When TiRu$_{3}$Al$_{5}$ (space group Imm2, no. 44) is calculated with DFT (PBEsol), the mean density of states in a window of roughly ±0.2 eV centred on E$_{F}$ is 0.438 states/eV per atom. When Ti$_{3}$Co$_{3}$IrAl (space group C222$_{1}$, no. 20) is calculated with DFT (LDA), the mean density of states in a window of roughly ±0.4 eV centred on E$_{F}$ is 1.029 states/eV per atom. We ran PBEsol+DMFT on NiCN2 (space group P63/mmc) (remark: not the ground state) and found that its highest long-lived on-site d-electron moment in the paramagnetic (PM) phase is 1.700 μ_B and its highest instantaneous on-site magnetic moment of the d electrons is 1.789 μ_B. When In$_{3}$S$_{4}$ (space group R$\bar{3}$m, no. 166) is calculated with SCAN+rVV10, the mean density of states in a window of roughly ±0.2 eV centred on E$_{F}$ is 0.144 states/eV per atom.